DFT results

At the r2SCAN meta-GGA level, MnFeSi (P6̄2m) shows a lattice parameter a of 6.389 angstrom and a c of 3.079 angstrom.
According to HSE06 hybrid DFT, the (010) facet of NbWMo₄ (Cmm2) (8.9 Å film) (remark: doubtful: it includes the strain energy of another functional's geometry) has an E_surf of 3.23 J m⁻².
According to HSE12, a (11-20) film of Ga4N3P (about 8 Å thick (on the ordered crystal's own axes), with Sb for the outermost P) has an ionization energy of 5.21 eV.
At the r2SCAN+D3(BJ) level, PtNiS4 (P-1) shows a cell volume per atom of 17.0 Å3/atom.
According to PET-OMAD-S+D3(BJ) (machine-learned potential), Ga₂Al₅GeSb₈ (C2) (far pair) has a defect pairing energy (negative when pairing is favourable) of 0.180 eV.
According to r2SCAN meta-GGA, a neutral Bi-site vacancy (site 2 of 3) in PbBi₃Fe₃TiO₁₂ (P1) (40-atom cell) (remark: not the ground state) has a total magnetic moment per cell of 27 Bohr magnetons and a largest on-site spin moment of 3.797 Bohr magnetons.
At the AM05 level, CsKMg₂SbAs (Imm2) shows an electron band mass of 0.15 m₀.
According to HSE06 hybrid DFT, the (100) facet of Mg₂Cd₃Te₅ (C2) (10.2 Å film) has an electron affinity χ of 3.84 eV.
At the DFT (PBEsol) level, CsRbNaAs (P6₃mc) shows a polycrystalline transverse sound velocity of 1.462 km/s and a Debye temperature (elastic) of 145.1 K.
According to r2SCAN+D3(BJ), the (010) facet of Bi₃AsS₃ (P2₁/m) (8.2 Å film) has a calculated direct gap E_g,dir of 0.904 eV.
At the r2SCAN+D3(BJ) level, a neutral Ti vacancy (next to 3 N) in Ti4BN2 (Cmcm) (42-atom cell, from the pure elements) (remark: doubtful: it includes the strain energy of another functional's geometry) shows a formation enthalpy of 4.47 eV.
According to r2SCAN+SOC, the (001) facet of VMo₄ (C2/m) (10.7 Å film) has a calculated E_gap of 0.00 eV.
At the DFT (PBEsol) level, Sc substituting for Al in NiAl2O4 (I41/amd) (1 in 8) shows a substitution energy E_sub of -0.74 eV.
According to r2SCAN+D3(BJ), VTaCSe₂ (P3m1) has a density of electronic states g(E) within roughly 0.2 eV on either side of the Fermi level of 0.220 states/eV per atom.
At the PET-MAD-S 1.6 (machine-learned potential) level, TiV2Sn (P42/mmc) (remark: doubtful: the cell is unstable against strain in DFT) shows a bulk modulus B_0 of 139 GPa.
According to DFT-LDA, the (110) facet of AuCd-type MoPt (5.8 Å film) has a work function φ of 4.91 eV.